Simulation summary

| crystal | functional | remark | lg(k∞/s⁻¹) at T = 200 °C | lg(k∞/s⁻¹) at T = 300 °C | lg(k∞/s⁻¹) at T = 400 °C |
|---|---|---|---|---|---|
| gas-phase reaction In(OtBu) → In(OH) + Me2C=CH2 | transition-state theory on PBE0-D3(BJ) | not checked against measurements | -14.1 | -9.2 | -5.7 |